Computed values

| Compound | Case | Method | Remark | Longest Cl-Si bond length within the adsorbate [Å] | Si-H bond length within the adsorbate [Å] |
|---|---|---|---|---|---|
| SiHCl3(ads) on Si-terminated t-MoSi2(112) with preadsorbed Si (16.9 nm⁻²) | cell cross-section 1.24 nm^2 | rev-vdW-DF2 | the surface itself rearranges; the layer rearranges into a lower form than its reference; the layer has a lower arrangement that the search missed | 2.05 | 1.48 |